{"compound": "amorphous hydrogenated silicon carbonitride (a-SiCN:H) containing 39 at.% hydrogen (Si36N22C28H54 model)", "system": "reaction Si-C + NH3 → Si-NH2 + H-C of one molecule with one Si-C bond, at one 1.89 Å bond picked for a low product, with the attacked Si bonded to 1 H, 1 N and 2 C, and the leaving C to 1 H and 3 Si at angles of 90°, 110° and 146° to the bond", "method": "r2SCAN on r2SCAN+rVV10 geometries", "remark": "barely checked against measurements; the glass is a bond-switching model; probably about 0.2 eV too low, to judge by coupled cluster on molecules", "transition-state energy (relative to the free gas and the empty glass) [eV]": 1.67, "activation barrier (from the molecule's lowest state beside the bond) [eV]": 1.93}
{"compound": "Nb(NtBu)(NEt2)3 adsorbed on α-cristobalite SiO2(101) with 4.9 single silanols per nm²", "system": "coverage 0.61 per nm², intact", "method": "r2SCAN+rVV10", "remark": "this method missed its lab check; at best metastable, as a reacted form is lower in r2SCAN+rVV10", "adsorption energy (negative if bound) [eV]": -1.24}